Calculated properties

K3AgCr2O8 (space group P-3m1) by r2SCAN meta-GGA → average QTAIM charge of K 0.88 e, average QTAIM charge of Ag 0.83 e, average QTAIM charge of Cr 2.16 e, average QTAIM charge of O -0.97 e
Tl3BiPu2S6 (space group C2/m) by r2SCAN+rVV10 → average QTAIM charge of Tl 0.60 e, average QTAIM charge of Bi 1.36 e, average QTAIM charge of Pu 1.81 e, average QTAIM charge of S -1.13 e
CaBe2Ge2-type PrNi2As2 by r2SCAN meta-GGA → average QTAIM charge of Pr 1.60 e, average QTAIM charge of Ni -0.15 e, average QTAIM charge of As -0.65 e
Sc3ZrFe8 (space group R3m) by r2SCAN meta-GGA → average QTAIM charge of Sc 1.42 e, average QTAIM charge of Zr 1.29 e, average QTAIM charge of Fe -0.69 e